r2SCAN+rVV10 run on freestanding (110)-oriented ZrO2 thin film 7 cation layers thick, cut from the ferroelectric orthorhombic Pca2_1 phase, polar axis c, bare (remark: not checked against measurements) finished: surface stress along the cell's 5.08 Å edge (positive if tensile) = -1.70 N/m, surface stress perpendicular to the cell's 5.08 Å edge (positive if tensile) = 3.36 N/m, magnitude of the shear surface stress along the cell's 5.08 Å edge = 0.75 N/m